Simulation summary

As measured, the interface of GaAs with ZnSe has a conduction band offset of 0.05 eV (in size, crystalline ZnSe on GaAs(100), photoemission).
Task: estimate the HSE06 + SOC result for GaAs/ZnSe on GaAs(110) (remark: this method failed a lab check: barrier for electrons).
Answer: conduction-band offset (second layer minus the first layer) 0.0679 eV

Q: What does HSE06 + SOC give for In0.5Al0.3125Ga0.1875As/AlAs0.5Sb0.5 on InP(001)?
A: The conduction-band offset (second layer minus the first layer) is 0.598 eV, the valence-band offset (first layer minus the second layer) is -0.146 eV, the calculated E_g(first layer) is 1.11 eV and the calculated E_g(second layer) is 1.57 eV.